Computed values

Within r²SCAN, cubic magnesium fluorozirconate is found to have a bulk modulus of 81 GPa.
Within r2SCAN+rVV10, Pd3Te2 (space group Cmcm) is found to have a magnetic moment per atom of 0.00 μB per atom.
Within HSE06, ordered CdSiAs1.5P0.5 (space group C2) is found to have a theoretical E_gap of 1.74 eV.
Within DD-r2SCANH with spin-orbit coupling, BaAlBO4 (space group C2) is found to have a smallest vertical gap relative to the band gap E_g, both from DD-r2SCANH of 0.01 eV.
Cs3TbF6 (space group Fm-3m) was studied in r2SCAN+rVV10 (remark: 4f moments left out), where its magnetic moment per atom equals 0.00 μB per atom.
Within r2SCAN+U, SrCoRuO5 (space group C2/c) is found to have a magnetic moment per atom of 0.12 μB per atom.
Within r²SCAN, LiAgGa2S4 (space group Pc) is found to have a ΔH_f of -0.91 eV per atom.
Within r2SCAN+U, Sr16HgCo7Te8O48 (space group P-1) is found to have a bulk modulus of 136 GPa.
Within HSE06, Bi7O6F9 (space group Aem2) is found to have a theoretical E_gap of 4.19 eV.
a V2WOs(3 3 1) slab (space group Fm-3m) was studied in r²SCAN, where its surface formation energy equals 3.57 J/m².
Within r²SCAN, CdInSbTe (space group Pmn21) is found to have a ΔH_f of -0.39 eV per atom.
Mg3In5 (space group I4/mmm) was studied in r2SCAN+rVV10, where its elongation of the equilibrium crystal habit equals 1.04, its equilibrium morphology flatness equals 1, its ⟨γ⟩_Wulff equals 0.64 J/m², its formation energy at a particle size of 5 nm equals 0.022 eV per atom and its equilibrium morphology sphericity equals 0.94.